| Compound | Space group | System | Theory | Remark | Result |
|---|---|---|---|---|---|
| gaseous ZnH⁻ | - | singlet, anion of: zinc monohydride | ωB97X-D3(BJ) | - | Hirshfeld charge of the zinc atom -0.63 e; Hirshfeld charge of the hydrogen atom -0.37 e |
| bare (-111) surface of monoclinic ZrO2 | - | Si atom (in F3Si; bonded to 3 F, and to O of the surface) of reacted SiF4 (split into F3Si (on O and Zr) and F (on Zr)), coverage 0.75 per nm² | HSE06 ΔSCF on r2SCAN+rVV10 geometries | not checked against measurements; other products may be lower | ΔEB(Si 2p3/2) relative to Si bound to 4 F in SiF4(g) -2.38 eV |
| silver | Fm-3m | interstitial fluorine atom (F_i), in the lowest form on its migration path | PBEsol | this method missed its lab check | isotropic elastic dipole (positive for lattice expansion) 12.5 eV |
| α-PbO2-type TiO2 with 2 Pb for Ti and 2 O vacancies in 8 formula units | - | lowest arrangement found, stress-free | LDA | the same calculation in r2SCAN+rVV10 missed its lab check; the rutile cell is probably only metastable; the rutile cell is partly reconstructed; the α-PbO2-type cell is probably only metastable; the α-PbO2-type cell is partly reconstructed; these methods wrongly put other TiO2 phases below rutile; the α-PbO2-type cell's phonons weren't tested | relative phase energy E − E(rutile) -34.2 meV per formula unit |
| beta-gallium oxide | C2/m | manganese replacing gallium (MnGa), in its lowest form at each charge | DD-r2SCAN | not checked against measurements | Ω_rel at q = 0 1.4 Å^3 |
| bare Si(001)-(2×1) surface, biaxial strain +1.5% | - | reaction Te (adatom) + Si (top layer) → Te (top layer) + Si (adatom) (incorporation of an adatom), 2.44 nm² cell | HSE06-D3(BJ)//r2SCAN+rVV10 | not checked against measurements; includes a change in the dimers' buckling and spins | energy of incorporation, negative when favorable 0.47 eV |
| amorphous form of InGaZnO4 | - | O atom (bonded to 2 In, 1 Ga and 1 Zn; 3.08 Å from the defect) at an O vacancy holding two H (charge +2; as one H on metal and a hydroxyl; the missing O was bonded to 2 Ga and 1 Zn; nearest metals Ga at 1.8 Å, Ga at 1.9 Å, Zn at 2.5 Å, Zn at 3.9 Å and Ga at 3.9 Å) | r2SCAN | such values missed their lab check; a learned potential made the glass | ¹⁷O quadrupolar coupling constant C_Q 2.77 MHz; EFG asymmetry parameter η 0.30 |
| bare C54-TiSi2(001) | - | reaction MoCl5 → MoCl4* + Cl* at a full inhibitor layer of aniline (bound by aniline → C6H6N* + H*; 4.5 per nm²), 1.57 nm² cell | r2SCAN+rVV10 | not checked against measurements; from a constrained structure, not a true saddle; other bonds change too; the inhibitors move aside, over an unknown barrier; the slab has a lower form; the top may be a constrained point on the way into the layer | ΔETS (vs. separated reactants) 1.45 eV; increase in TS energy caused by the inhibitor, relative to the uninhibited surface, each at its best site 8.70 eV |
| Mn at the Σ11 (113)[1-10] symmetric tilt grain boundary in fcc Ir | - | substituting for Ir, 2.72 solute atoms per nm² | LDA + Landauer transport | the same calculation in r2SCAN missed its lab check on pure metals' clean boundaries; what a magnetic solute adds depends strongly on the functional; may not be converged | ΔγGB (specific resistance change from the clean GB) 0.076 fΩ m²; specific resistance (resistance × area) 0.352 fΩ m²; mean electron reflection probability 42.0 %; area-normalized Landauer conductance 1.193 ×10¹⁵ S/m² |
| Al(CH3)2BrCl adsorbed on Al-terminated Al3Ta(110) | - | - | rev-vdW-DF2 | - | net Bader charge of the adsorbate -0.91 e; ΔWF on adsorption, 1.4 nm² per adsorbate 0.35 eV; maximum harmonic vibrational wavenumber of the adsorbate 3012 cm⁻¹ |
| bare TiN(100) versus amorphous Si3N4 with 4.3 NH2 and 4.3 NH per nm² | - | initial uptake of (1-ethyl-1,4-cyclohexadiene)(ethylbenzene)ruthenium after the inhibitor 3-hexyne (100 Pa; a layer with a one-molecule gap in each cell wherever it stays), precursor at 10 Pa | transition-state theory on optB88-vdW//r2SCAN+rVV10 (no better than guessing on published processes) | r2SCAN+rVV10 missed its lab check on sticking probabilities; first steps on ideal surfaces, not a film's selectivity; one patch of a glass that a learned potential made; the limits are for a further step that takes 1 s or no time; the slab has a lower form; this approach missed its lab check on selectivity; uptake on Si3N4 is rough; uptake on TiN(100) is rough | lower-bound estimate of the decadic logarithm of the uptake-rate ratio of TiN(100) to Si3N4 at 150 °C -5.9; lower-bound estimate of the decadic logarithm of the uptake-rate ratio of TiN(100) to Si3N4 at 250 °C -4.5; lower-bound estimate of the decadic logarithm of the uptake-rate ratio of TiN(100) to Si3N4 at 350 °C -3.6; upper limit of lg(R_TiN(100)/R_Si3N4) at T = 150 °C 0.7; upper limit of lg(R_TiN(100)/R_Si3N4) at T = 250 °C -0.7; upper limit of lg(R_TiN(100)/R_Si3N4) at T = 350 °C -1.4 |
| gas-phase dissociative electron attachment e⁻ + SiH3(OSiMe3) → SiH2(OSiMe3)⁻ + H | - | - | PBE0-D3(BJ)//ωB97X-D3(BJ) | not checked against measurements | thermodynamic energy threshold E_thr at 0 K 2.52 eV |
| wurtzite gallium nitride | - | sodium replacing gallium (NaGa), charge +1, spin 3/2, about C3v symmetry, nucleus: Ga with 4 N at 1.91 to 1.96 Å, 3.35 Å from the atom with the most spin, mean of 3 alike | DD-PBE0 on HSE06 geometries | the isotropic part lacks core polarization | isotropic hyperfine parameter a(⁶⁹Ga) -15.3 MHz; anisotropic part (A∥ − a_iso)/2 of the ⁶⁹Ga hyperfine interaction 0.46 MHz |
| SiHCl3 bound to hydroxylated bixbyite-phase Y2O3(111), areal density of bridging OH 3.1/nm² | - | coverage 0.52 per nm², reacted: split into SiHCl2 (on O) and Cl (on Y), 1 Si-Cl bond opened | rev-vdW-DF2//r2SCAN+rVV10 | not checked against measurements; other products may be lower | adsorption energy of the reacted state relative to the gas-phase molecule (negative if exothermic) -3.13 eV |
| [Sn(C5H7O2)(H2O)2]+ (solvent: water) | - | distorted seesaw, singlet, ligand bound by 2 carbonyl O; ligand, in any protonation state: acetylacetonate | B3LYP-D4/C-PCM with no outer waters | - | highest harmonic frequency 3818 cm⁻¹ |
| aqueous cleavage of the B-O bond of [BF3-OH]⁻ by HF with H3O⁺ | - | 3 further explicit waters, etchant at 1 mol/L, its parts already together, direct path with no adduct | r2SCAN-D4/SMD//B3LYP-D4 | this method missed its lab check | Gibbs free energy barrier at 25 °C (largest rise from the reactants or any preceding minimum) 83.0 kJ/mol; log10 of the Eyring rate constant per bond (s⁻¹) at 25 °C and 1 M preassociated etchant -1.7 |
| amorphous SiO2 | - | reaction Si-O + H2 → Si-H + H-O of one molecule with one Si-O bond, at one 1.65 Å bond picked for a low transition state, with the attacked Si bonded to 4 O, and the leaving O to 2 Si at an angle of 157° to the bond | r2SCAN+rVV10 | this method missed its lab check on reaction energies; a learned potential made the glass | energy change on reaction, starting from the free gas and the gas-free glass (negative when favoured) 0.27 eV |
| gas-phase ion-pair formation e⁻ + SiHMe2Cl → SiHMe2⁺ + Cl⁻ + e⁻ | - | - | ωB97M-V//ωB97X-D3(BJ) | not checked against measurements | thermodynamic energy threshold E_thr at 0 K 8.01 eV |
| CCCHCHCC* + O* -> CCCHCCC* + OH* on Mo (321) | - | - | harmonic transition-state theory on rev-vdW-DF2 | this method missed its lab check on barriers; a much lower path may exist | common logarithm of the rate constant of the forward reaction in s⁻¹ per site, at 200 °C and unit coverages -7.0; common logarithm of the rate constant of the forward reaction in s⁻¹ per site, at 300 °C and unit coverages -3.5; common logarithm of the rate constant of the forward reaction in s⁻¹ per site, at 400 °C and unit coverages -1.0; log10 of the reverse reaction rate per site in s⁻¹ at unit coverages and 300 °C 3.6 |
| Mo_i in amorphous SiO2 | - | charge +1, Fermi level at mid-gap, mean over cells' lowest sites | HSE06 on r2SCAN geometries | not checked against measurements; a learned potential made the glass | E_sol vs. isolated Mo atom -1.45 eV |
| 4H-silicon carbide | - | iron replacing silicon (FeSi), 4H polytype, charge -1, spin 5/2, on the hexagonal site of Si, about C3v symmetry, nucleus: Si with 4 C at 1.84 to 1.90 Å, 3.08 Å from the atom with the most spin, mean of 6 alike | DD-PBE0 on HSE06 geometries | the isotropic part lacks core polarization | ²⁹Si isotropic hf coupling (Axx + Ayy + Azz)/3 -4.24 MHz; anisotropic HF interaction constant b for ²⁹Si (defined by A∥ = a + 2b) -0.61 MHz |
| amorphous HfO2 with 6.7×10¹⁴ OH/cm² | - | reaction O-H* + RuCpEt(CO)2 → O-Ru(C5H5)(CO)2* + C2H6 (RuCpEt(CO)2 = dicarbonyl(cyclopentadienyl)(ethyl)ruthenium), 1.19 nm² cell, gas at 10 Pa | transition-state theory on rev-vdW-DF2//r2SCAN+rVV10 | this method missed its lab check on sticking probabilities; one patch of a glass that a learned potential made; with estimated vibrations | log10(k/s⁻¹) from the adsorbed state at 250 °C -2.3 |
| amorphous In-Ga mixed oxide with a molar In-to-Ga ratio of 3:1 | - | O atom (bonded to 4 In; 3.34 Å from the defect) at an O vacancy (charge +2; the missing O was bonded to 2 In and 1 Ga; nearest metals In at 2.5 Å, In at 2.6 Å, Ga at 2.9 Å, Ga at 3.1 Å and In at 3.5 Å) | LAK on r2SCAN geometries | such values missed their lab check; a learned potential made the glass | ¹⁷O quadrupolar coupling constant C_Q -1.86 MHz |
| monoclinic arsenic triselenide | P21/c | interstitial carbon atom (C_i) | r2SCAN+rVV10 | - | carbon Bader net charge at a total defect charge of +2 -0.82 e; carbon Bader net charge at a total defect charge of 0 -0.98 e; carbon Bader net charge at a total defect charge of -1 -0.99 e; carbon Bader net charge at a total defect charge of -2 -1.06 e |